DFT results

monoclinic CuO₅TaTi in P2₁/c, #14 by r2SCAN -> bulk modulus B0 74 GPa
cubic FeSbZr in F4̄3m, #216 by r2SCAN -> bulk modulus B0 115 GPa
monoclinic Fe₁₂O₄₈RbSi₁₆ in C2, #5 by r2SCAN+U+rVV10 -> bulk modulus B0 63 GPa
monoclinic Cu₄F₂O₆Se in C2, #5 by r2SCAN+U -> bulk modulus B0 56 GPa
cubic AlB₄NO₆ in F4̄3m, #216 by r2SCAN -> bulk modulus B0 278 GPa
tetragonal BiFO in I4̄, #82 by r2SCAN -> bulk modulus B0 27 GPa
cubic Mn₂MoTa in Fm3̄m, #225 by r2SCAN -> bulk modulus B0 267 GPa
monoclinic BiO₄W in C2/m, #12 by r2SCAN+U -> bulk modulus B0 112 GPa
Mg6Ni3Fe2O12 in C2/m by r2SCAN+U -> bulk modulus B0 182 GPa
orthorhombic FeIr₃Mn₅ in Cmcm, #63 by r2SCAN -> bulk modulus B0 165 GPa
cubic CdGeLi₂ in Fm3̄m, #225 by r2SCAN+D4 -> bulk modulus B0 47 GPa
trigonal Cr₄Ti₅ in P3̄m1, #164 by r2SCAN -> bulk modulus B0 98 GPa
cubic Cu₂MgMn₃O₈ in P4₃32, #212 by r2SCAN+U -> bulk modulus B0 166 GPa
orthorhombic O₃Sr₂Ti in Immm, #71 by r2SCAN -> bulk modulus B0 105 GPa
monoclinic CrCu₁₁ in P2/c, #13 by r2SCAN -> bulk modulus B0 153 GPa
orthorhombic GaPY₂ in Cmcm, #63 by r2SCAN -> bulk modulus B0 79 GPa